{"formula": "Pb₃SnSe₃Te", "sg": "P4mm, no. 99", "case": "(1 1 0) slab, 6.3 Å film", "xc": "DFT (r2SCAN)", "surface energy γ [J m-2]": 0.2}
{"formula": "β-PtO₂", "case": "(0 0 1) slab, 4.7 Å film", "xc": "LAK", "remark": "doubtful: it includes the strain energy of another functional's geometry", "surface energy γ [J m-2]": 2.5}